Computed values

We ran PBE+U on Li2Co3SbO8 (R-3m) and found that its computed gap between occupied and unoccupied bands at the sampled k-points (may overestimate the band gap, reported as 0 below 0.1 eV) is 2.14 eV. When TbFeAl (Amm2) is calculated with DFT-PBE (remark: 4f levels left out), the computed gap between occupied and unoccupied bands at the sampled k-points (may overestimate the band gap, reported as 0 below 0.1 eV) is 0.00 eV.